Calculated properties

| Formula | Space group | System | Theory | Result |
|---|---|---|---|---|
| BaAu2O2 | I4_1/amd, No. 141 | point defect Vac_O⁰, 30-atom cell, from the pure elements | DFT (r2SCAN) | E_f 2.34 eV |
| HgZn3STe3 | Amm2 | - | DFT (r2SCAN) | volume per atom 27.8 Å3/atom |